{"formula": "ordered ZnTe0.2Se0.8", "sg": "I-4m2, no. 119", "xc": "DFT (r2SCAN)", "volume [A^3/atom]": 23.8}
{"formula": "ZrFe2Si2", "sg": "I4/mmm", "case": "no spin", "xc": "DFT (r2SCAN)", "volume [A^3/atom]": 13.6}